We ran DFT (r2SCAN) on HgCo(SeCN)4 (cobalt mercury selenocyanate) in I-4 and found that its hole mass (in the ab plane) is 5.5 m_e and its hole mass (along c) is 3.4 m_e.
We ran DFT (r2SCAN) on BaNb2V2O11 in R-3m and found that its quadrupole coupling size (Nb) is 10.6 MHz, its highest NQR line (Nb) is 1.77 MHz, its field gradient Vzz (V) is 0.35 ×10²¹ V/m², its field gradient's asymmetry (V) is 0.00, its quadrupole coupling size (V) is 0.443 MHz and its highest NQR line (V) is 0.095 MHz.
We ran r2SCAN+rVV10 on C10H11F3O2S in P21 and found that its mean electron effective mass is 2.20 m_e.
We ran DFT (r2SCAN) on orthorhombic silver selenide and found that its electrons per atom (filled shells, Ag 4d) is 9.8, its band centre from the Fermi level (filled shells, Ag 4d) is -3.92 eV, its electrons per atom (filled shells, Se 4p) is 4.9 and its band centre from the Fermi level (filled shells, Se 4p) is -3.00 eV.